Task: estimate the r2SCAN meta-GGA result for the Zr_La–F_O pair in hexagonal La2O3 (P-3m1) (q = +2, O site (6 × La, 2.73 Å)).
Answer: mean QTAIM charge q(O) of 2 atoms 3.3 Å from the centre of the defect -1.35 e, net atomic charge from Bader analysis for one O atom 3.5 Å from the center of the defect -1.35 e, net atomic charge from Bader analysis for one O atom 3.6 Å from the center of the defect -1.36 e, net atomic charge from Bader analysis for one La atom 4.0 Å from the center of the defect 2.09 e, net atomic charge from Bader analysis for one O atom 4.2 Å from the center of the defect -1.36 e and net atomic charge from Bader analysis for one La atom 4.2 Å from the center of the defect 2.10 e

Q: What does harmonic transition-state theory on RPBE//rev-vdW-DF2 give for the reaction Ru(dmbd)(CO)3* → Ru(CH3C(CH)C(CH2)CH3)(CO)3* + H* on Ru(0001) precovered with 3.8 CO per nm² (1.59 nm² cell, dmbd: 2,3-dimethylbutadiene) (remark: may be too fast, as any rise to the separated fragments isn't counted)?
A: The log10 of the probability of reaction per impinging gas molecule at 300 °C, provided the layer does not block it is -8.8.

Task: estimate the DD-PBE0 on HSE06 geometries result for the V_Ga–Sn_Ga pair in zincblende GaAs (charge -1, spin 1/2, about C1 symmetry, nucleus: As with 3 Ga at 2.42 to 2.45 Å, 3.65 Å from the atom with the most spin) (remark: probably depends on the cell's size; sensitive to the k-mesh).
Answer: quadrupole coupling constant e²qQ/h of ⁷⁵As -44.9 MHz and Voronoi spin population of the atom 0.058 electrons

Task: estimate the r²SCAN on HSE06 geometries result for Br_O in monoclinic HfO2 (P2_1/c) (charge 0, spin 1/2, on the O site with 3 Hf at a mean 2.08 Å, about C1 symmetry, nucleus: Br with 3 Hf at 2.49 to 2.68 Å and 4 O at 2.60 to 2.84 Å, part of the defect, 2.49 Å from the atom with the most spin).
Answer: CQ(⁷⁹Br) -85.2 MHz and Voronoi spin population of the atom 0.013 electrons

Q: What does HISS give for an Al vacancy near the heterointerface of Al0.25Ga0.75N grown pseudomorphically on GaN(0001) (in Al0.25Ga0.75N, 4.2 Å from interface 1 (GaN (0001), Ga face, against Al0.25Ga0.75N), 4 N first neighbours) (remark: one site in one model; shallow levels aren't counted; the defect moves or rebonds away from this site; a broken-symmetry spin state)?
A: The equilibrium charge state with EF = E_VBM of GaN is 4 e and the equilibrium charge state with EF at the conduction band edge of GaN is -3 e.

Q: What does HSE06 on r²SCAN geometries give for an O atom (bonded to 1 In, 1 Ga and 1 Zn at 1.84 to 2.08 Å) in amorphous In-Ga-Zn oxide (In:Ga:Zn = 2:1:3) (defect-free, quenched sample 5) (remark: such values missed their lab check; a learned potential made the glass)?
A: The ¹⁷O QCC (C_Q) is 5.10 MHz.

Task: estimate the harmonic transition-state theory on RPBE//rev-vdW-DF2 result for the reaction Ni(EtCp)* → Ni* + (EtCp)* on Ni/Si-terminated NiSi(010) (axes b < a < c).
Answer: log10 k_fwd (s⁻¹) at 200 °C 5.0, log10 k_fwd (s⁻¹) at 300 °C 6.4, log10 k_fwd (s⁻¹) at 400 °C 7.4 and log10 of the reverse reaction rate per site in s⁻¹ at unit coverages and 300 °C 5.6

Q: What does r²SCAN ΔSCF give for an O atom (neighbours Ga at 1.88 Å (which has 3 O), Ga at 1.92 Å (5 O), Ga at 1.93 Å (5 O); 2.91 Å from the defect) at an O vacancy with one H 2.8 Å away (charge -1; as H on metal; the missing O was bonded to 3 Ga; the metals nearest to the vacant site are Ga at 1.5 Å, Ga at 1.7 Å, Ga at 2.2 Å, Ga at 3.2 Å and Ga at 3.3 Å) in amorphous In-Ga mixed oxide with a molar In-to-Ga ratio of 1:5 (remark: not checked against measurements; a learned potential made the glass; metals trap two of the electrons, and in HSE06 such forms are almost never as stable as charge +1; without the cell's charged background, about 0.2 eV higher per unit of positive charge)?
A: The EB(O 1s) − ⟨EB(O 1s, defect-free film)⟩ is -0.65 eV.

Q: What does HSE06 hybrid DFT give for V_O–2H complex near the interface of a-HfO2 on a-SiO2 (1.5 Å deep in a-SiO2, measured from interface 1) (remark: one site in one model; the passivant doesn't stay bonded at the defect; includes a wider rearrangement of the stack; an unsure charge correction; its depth differs with its charge; not checked against measurements)?
A: The binding energy (positive if bound) relative to 2 separate atoms of interstitial H 4.0 Å into the amorphous SiO2, Fermi level at the VBM of amorphous HfO2 is 1.19 eV.

Task: estimate the HSE06 ΔSCF result for an O atom (bonded to 2 Ge at 1.76 Å with an angle of 136°; 3.5 Å from the defect's centre; 0.9 Å into the amorphous GeO2 from the interface) at a Ge dangling bond (backed by three Ge) (charge 0; spin moment 1 μB; 1.5 Å into the Ge from the interface) in a stack of GeO2 on Ge(001) (remark: atoms' shifts narrowly missed their lab check; one small model of the interface; the mean of any spin-split line).
Answer: defect-induced shift in the O 1s binding energy of the same atom -0.06 eV

Task: estimate the r2SCAN meta-GGA result for an Ag substitutional on N in TaN (P-62m, no. 189) (remark: not checked against measurements; may not be converged with the cell's size).
Answer: heat of solution of silver (references: bulk Ag, N2) 10.69 eV

Q: What does DFT (PBEsol) give for Hf0.5Zr0.5O2 (polar orthorhombic, No. 29) doped with Sr and Ta on 3.12% and 6.25% of the cation sites respectively (mechanically free, single Zr15Hf14Ta2SrO64 SQS, monodomain, long axis as 1, polarization as 3, sign of P taken from the fluorite reference) (remark: not checked against measurements)?
A: The C11 is 361 GPa, the C22 is 374 GPa, the C33 is 360 GPa, the C23 is 126 GPa, the C13 is 112 GPa and the C12 is 145 GPa.

Task: estimate the r2SCAN meta-GGA result for La/Ta co-doped tetragonal ZrO2 (P42/nmc) with 6.25% La and 6.25% Ta on the cation sites (in-plane lattice fixed to the polar phase's (001) plane at -2% biaxial strain, most stable orientation of this phase, one Zr28La2Ta2O64 special quasirandom structure) (remark: the same calculation in r2SCAN+rVV10 missed its lab check).
Answer: total energy relative to the ferroelectric orthorhombic (Pca2_1) film -2.5 meV per formula unit

Task: estimate the RPBE//rev-vdW-DF2 result for Zr(cyclo[CCHCHCHCH]) adsorbed on Al-terminated D023-ZrAl3(110) (remark: the same calculation in rev-vdW-DF2 missed its lab check).
Answer: formation energy relative to Zr(s), CH4(g) and H2(g) 5.38 eV

Task: estimate the r2SCAN meta-GGA result for Si_N in Ta4N3 (I4/mmm) (NaCl-type lattice with ordered vacancies, most favourable of the nonequivalent sites).
Answer: Si Bader charge -1.32 e, Si magnetic moment 0 μB, relaxation volume 12.5 Å3 and minimum Si-Ta distance 2.37 Å

Q: What does B3LYP-D4/C-PCM give for the wet-etch step in which aqueous OH⁻ breaks the Si-Ge bond of the SiGe cluster model SiH2(GeH3)-GeH3 (no additional explicit waters, 1 M etchant, associative pathway) (remark: this method missed its lab check; with so few waters the barrier may be far off; ωB97M-V's barriers for Ge and SiGe are far above those from measured etch rates)?
A: The free energy difference at 25 °C between the two points that fix the ωB97M-V barrier (upper minus lower) is 31.4 kJ/mol.